First-principles data

When Ag2ZnSnTe4 (I-4) (+2.25% biaxial strain in the (001) plane, other dimensions held) is calculated with DFT (r2SCAN), the strain energy is 8.931 meV atom⁻¹ and the mean biaxial stress (tension positive) is 1.871 GPa.
We ran MEAM (force field) on Cu3Au-type Pt$_{3}$V (+3% uniaxial strain along [001]) and found that its strain energy is 6.410 meV atom⁻¹ and its uniaxial normal stress (compression negative) is 5.104 GPa.